Simulation summary

Compound & Space group & System & Functional & Work function [eV] \\
\hline
LaNi₂P₂ & I4/mmm & (100) slab, 4.0 Å slab & r²SCAN+rVV10 & 3.48 \\